Calculated properties

- Ba2Ru3O10 in C2/m, (001) surface: DFT (r2SCAN) ionization energy 5.20 eV
- (001)-oriented ScAs5O14 surface in Pnma: DFT (r2SCAN) ionization energy 8.52 eV
- Cu2CdSiSe4 in I-42m, (001) surface: DFT (r2SCAN) ionization energy 4.96 eV
- CsDyCdTe3 in Cmcm, (010) surface: DFT (r2SCAN) (remark: 4f levels left out) ionization energy 2.86 eV
- (0001)-oriented MgGeTeO6 surface in P312: DFT (r2SCAN) ionization energy 7.00 eV
- (0001)-oriented Gd6WO12 surface in R-3: DFT (r2SCAN) ionization energy 5.83 eV
- (0001)-oriented Ca3N2 surface in P-3m1: DFT (r2SCAN) ionization energy 2.26 eV
- (010)-oriented KTbCdTe3 surface in Cmcm: r2SCAN+rVV10 (remark: 4f levels left out) ionization energy 3.68 eV